{"formula": "hydroxylated α-cristobalite SiO2(101) (single silanols, 4.9 OH/nm²)", "case": "band of the O-H stretch of OH bonded to Si (one mode per cell) at the reacting site after the step Al-O-H* + HfCl4 → Al-O-HfCl3* + HCl (earlier: AlMe3 monomer binds at O-H and loses Me as CH4, then H2O replaces the grafted group's Me with OH, releasing CH4 (twice)), lateral cell size 1.6 nm²", "xc": "rev-vdW-DF2", "remark": "the product may have lower forms", "mean length of the stretching bonds [Å]": 0.973}
{"formula": "otherwise H-passivated 3C-SiC(001)-2×1", "case": "reaction SiCl4(g) → SiCl3* + Cl* (dissociative adsorption) at the two atoms of one dimer (bare Si and bare Si), 1.52 nm² slab cell", "xc": "r²SCAN+rVV10", "zero-point correction to the activation barrier (from the adsorbed state) [eV]": 0.00, "zero-point correction to the transition-state energy (relative to the separated reactants) [eV]": 0.02, "zero-point correction to the adsorption energy before reaction [eV]": 0.02, "zero-point correction to the reaction energy (from the separated reactants to the product) [eV]": 0.06}
{"formula": "reaction Si2H6* → 2 SiH3* on Si-terminated IrSi(011) (axes b < a < c) precovered with 7.6 Si per nm²", "case": "simulation cell of 1.57 nm² in the surface plane", "xc": "RPBE//rev-vdW-DF2", "reverse activation barrier from the separately adsorbed products [eV]": 1.80, "energy of the transition state relative to the gas-phase reactant [eV]": 0.98}
{"formula": "B3 AlAs", "case": "complex formed by an arsenic vacancy defect and a hydrogen interstitial (Vac_As–H_i), charge 0, atom: As with 4 Al at 2.47 to 2.53 Å, 3.8 Å from the defect", "xc": "r²SCAN ΔSCF", "remark": "such values missed their lab check; one k-point can split like atoms by about 0.3 eV", "core-level As 3d binding-energy shift (relative to the perfect crystal) [eV]": 0.12, "initial-state part of the As 3d shift (relative to the perfect crystal) [eV]": 0.19, "final-state (screening) part of the As 3d shift (relative to the perfect crystal) [eV]": -0.07}
{"formula": "wurtzite BeO", "sg": "P63mc", "case": "bromine replacing oxygen (Br_O), under the most favourable growth conditions for the dopant, Δμ_Br = -1.74 eV and Δμ_O = -5.95 eV relative to the elemental phases", "xc": "r²SCAN with HSE06 band edges", "remark": "not converged with the cell's size; not checked against measurements", "formation energy with Fermi level at valence band top (charge +1) [eV]": -0.17, "formation energy with Fermi level at valence band top (charge 0) [eV]": 8.20, "formation energy with Fermi level at valence band top (charge -1) [eV]": 16.68, "formation energy with Fermi level in mid gap [eV]": 4.61}
{"formula": "hydroxylated monoclinic ZrO2(001) with 7.5 μ-OH per nm², after adsorbing 7.5 HF/nm²", "case": "lateral cell area of 1.07 nm²", "xc": "rev-vdW-DF2//r²SCAN+rVV10", "remark": "a rebuilt layer, which a real surface needn't reach", "shift of the vacuum level from the unmodified surface (against the potential deep in the slab) [eV]": -0.20}
{"formula": "Cl-covered diamond(100) at 7.9 Cl atoms/nm², starting from the clean (2×1) symmetric-dimer surface", "case": "reaction Cl(g) → Cl(surface), lateral cell area of 1.01 nm²", "xc": "RPBE//r²SCAN+rVV10", "remark": "r2SCAN+rVV10 missed its lab check on metals; r2SCAN+rVV10's magnetism here may be an artefact", "mean reaction energy (from zero up to this coverage) [eV]": -2.81}
{"formula": "Si dangling bond (backed by three O) with added F near the interface of nitrided SiO2 on Si(110)", "case": "6.1 Å from interface 1 on the amorphous SiO2 side", "xc": "HISS", "remark": "one site in one model; shallow levels aren't counted; a lower structure may be missing", "stable charge across the gap of Si [e]": 0.00}
{"formula": "cubic In2O3", "case": "complex formed by molybdenum replacing indium and an indium vacancy defect (Mo_In–Vac_In), charge +1, spin 1/2, on the In site with 6 O at a mean 2.18 Å and the In site with 6 O at a mean 2.19 Å, about C1 symmetry, nucleus: In with 6 O at 2.13 to 2.22 Å, 4.16 Å from the atom with the most spin", "xc": "PBEsol on HSE06 geometries", "remark": "this charge is never the stable one; the isotropic part lacks core polarization", "isotropic ¹¹⁵In hyperfine coupling a [MHz]": -28.0, "axial ¹¹⁵In hyperfine coupling b (A∥ = a + 2b) [MHz]": 1.25}
{"formula": "wurtzite ZnO", "sg": "P63mc", "case": "complex formed by silver replacing zinc and aluminum replacing zinc (Ag_Zn–Al_Zn), C1-symmetric defect with net charge +1", "xc": "HSE06 at r²SCAN's lattice", "mean distance from Al to 4 O neighbours (for the defect's Al) [Å]": 1.782}
{"formula": "CoSi2", "sg": "Fm-3m", "case": "antisite disorder, Bragg–Williams order parameter 0.89, with 1 for perfect order and 0 for complete disorder, initialized ferromagnetically", "xc": "r²SCAN on PBEsol geometries", "remark": "this functional tends to overestimate metals' moments", "mean size of an atom's magnetic moment [μB]": 0.06, "largest size of an atom's magnetic moment [μB]": 1.81}
{"formula": "polar orthorhombic Hf0.5Zr0.5O2 (space group 29) with cation-site Pr at 18.8% and compensating O vacancies on 4.69% of the O sublattice", "case": "unstressed, disorder represented by a single Hf13Zr13Pr6O61 quasirandom cell", "xc": "r2SCAN", "remark": "not checked against measurements; the polar phase is strongly distorted", "mean optical permittivity": 4.72}
{"formula": "zinc-blende Si0.5Ge0.5", "case": "gold replacing silicon (Au_Si), ordered compound, not a random alloy, M_tot(q = -1) = 0 μB, M_tot(q = -2) = 1 μB", "xc": "DD-r²SCAN", "remark": "the spin is unsure; the same atoms are lower as another defect; such values missed their lab check", "relaxation energy (charge -1, from the geometry of charge -2) [eV]": 0.09, "Huang Rhys factor (charge -1, from the geometry of charge -2)": 6.4, "effective phonon energy (charge -1, along the -1/-2 configuration coordinate) [meV]": 15, "relaxation energy (charge -2, from the geometry of charge -1) [eV]": 0.09, "Huang Rhys factor (charge -2, from the geometry of charge -1)": 6.5, "effective phonon energy (charge -2, along the -1/-2 configuration coordinate) [meV]": 15}
{"formula": "the reaction Al(Me-amd)(C2H5)2* → Al(C2H5)2* + Me-amd* on Al-terminated NiAl(100)", "case": "Me-amd: N,N'-dimethylacetamidinate", "xc": "optB88-vdW//rev-vdW-DF2", "remark": "the same calculation in rev-vdW-DF2 missed its lab check; a bond is so stretched that an adsorbate may be little more than its pieces", "activation barrier from the adsorbed reactant [eV]": 0.79}
{"formula": "the aqueous cleavage of the Si-Si bond of SiH(OSiH3)2-SiH3 (a cluster model of silicon's native oxide) by water (helped by NH3)", "case": "3 further explicit waters, etchant at 1 mol/L, associative path", "xc": "r²SCAN-D4/SMD//B3LYP-D4", "remark": "this method missed its lab check; in ωB97M-V/SMD it lies below a neighboring minimum, so is no barrier from that side", "Gibbs energy of the third transition state relative to the separated reactants (H transfer, 25 °C) [kJ/mol]": 6.2}
{"formula": "gaseous WOCl", "case": "name: chlorooxotungsten", "xc": "binary-encounter-Bethe (BEB) theory on G0W0 levels//ωB97X-D3(BJ)", "remark": "not checked against measurements", "peak total electron-impact ionization cross section [Å²]": 10.1, "electron energy at the peak of the ionization cross section [eV]": 74}
{"formula": "interstitial-type O defect near the boundary of non-crystalline HfO2 on non-crystalline Al2O3", "case": "4.4 Å deep in the a-HfO2 layer measured from interface 2, with bonds to 1 Hf and 2 O when charged +2, and to 3 Hf when charged -2", "xc": "TASK", "remark": "one site in one model; the same calculation in HSE06 missed its lab check", "effective correlation energy U (charge +1) [eV]": 0.92}
{"formula": "shorted MIM capacitor with Ir(110) electrodes and a tetragonal (P42/nmc) Hf0.5Zr0.5O2(100) dielectric", "case": "8 cation planes thick, ordered alloy, clamped to the polar phase's lattice, pseudocubic indices, fourfold axis in the plane along the polar phase's long axis, fcc Ir strained to fit the film, abrupt single-domain model", "xc": "r²SCAN+rVV10", "remark": "not checked against measurements", "out-of-plane electric field in the film (magnitude) [MV/cm]": 0.0}
{"formula": "indium zinc oxide (amorphous, 1 In per 3 Zn)", "case": "O atom (of a hydroxyl; neighbours Zn at 2.03 Å (which has 5 O), Zn at 2.19 Å (3 O), Zn at 2.19 Å (5 O); H at 0.977 Å; 0.98 Å from the defect) at interstitial H (charge -1; as a hydroxyl; nearest metals Zn at 2.5 Å, Zn at 2.6 Å, Zn at 2.7 Å, Zn at 2.7 Å and Zn at 2.8 Å)", "xc": "HSE06 ΔSCF on r²SCAN geometries", "remark": "a learned potential made the glass; it may ionize in a larger cell; metals trap two of the electrons, and in HSE06 such forms are almost never as stable as charge +1; includes a lasting rearrangement of the glass; without the cell's charged background, about 0.2 eV higher per unit of positive charge", "core-level O 1s binding-energy shift (relative to its element's mean in the defect-free film) [eV]": 0.99}
{"formula": "polar orthorhombic (Pca21) ZrO2 with Ge on 6.25% of the cation sites and Ti on 6.25% of the cation sites", "case": "stress-free, one quasi-random Zr28Ge2Ti2O64 cell, uniform polarization reversal through the tetragonal structure", "xc": "HSE06 on r²SCAN+rVV10 geometries", "remark": "the polar phase is strongly distorted", "theoretical band gap (at the transition state) [eV]": 4.77}
{"formula": "short-circuited metal-insulator-metal stack (metal: Pt(111), insulator: wurtzite Al0.67Sc0.33N(0001))", "case": "8 cation planes thick, ordered alloy with zigzag chains of the rarer cation, fcc Pt strained to fit the film, abrupt single-domain model, with 1 N removed and 1 O added for each outermost cation at its top interface, polarized away from the top interface", "xc": "r²SCAN+rVV10", "remark": "not checked against measurements; includes any change in the interface's reconstruction", "energy change from the stoichiometric interface (relative to N2 and O2 at 0 K, uncorrected) [eV per N replaced]": -3.18}
{"formula": "RuSi", "sg": "Pm-3m", "case": "zinc diffusing by the vacancy mechanism, substituting for Ru, as a complex with a vacant Ru site", "xc": "RPBE on r²SCAN geometries", "remark": "the same calculation in r2SCAN missed its lab check; an upper bound", "activation energy of diffusion at a fixed vacancy concentration [eV]": 3.17}
{"formula": "gallium zinc oxide (amorphous, 1 Ga per 1 Zn)", "case": "Ga atom (neighbours O at 1.83, 1.84, 1.88 and 1.95 Å; nearest metal Zn at 3.08 Å; 2.71 Å from the defect) at an O vacancy (charge +2; the missing O was bonded to 2 Ga and 1 Zn; nearest metals Ga at 1.9 Å, Zn at 2.0 Å, Ga at 2.7 Å, Ga at 3.3 Å and Zn at 3.4 Å)", "xc": "r²SCAN ΔSCF", "remark": "not checked against measurements; a learned potential made the glass; without the cell's charged background, about 0.2 eV higher per unit of positive charge", "core-level Ga 2p binding-energy shift (relative to its element's mean in the defect-free film) [eV]": 0.73}
{"formula": "amorphous indium gallium zinc oxide with an atomic ratio of In:Ga:Zn = 10:1:1", "case": "In atom (bonded to 5 O; 3.50 Å from the defect) at an O vacancy (charge +2; the missing O was bonded to 2 In and 1 Ga; nearest metals Ga at 2.1 Å, In at 2.4 Å, In at 2.4 Å, Zn at 2.9 Å and In at 3.5 Å)", "xc": "r2SCAN", "remark": "not checked against measurements; a learned potential made the glass; without the cell's charged background, about 0.2 eV higher per unit of positive charge; with the core hole its sign may differ", "initial-state In 1s binding-energy shift (relative to its element's mean in the defect-free film) [eV]": 0.09, "initial-state In 1s binding-energy shift (relative to the same atom without the defect) [eV]": -0.07}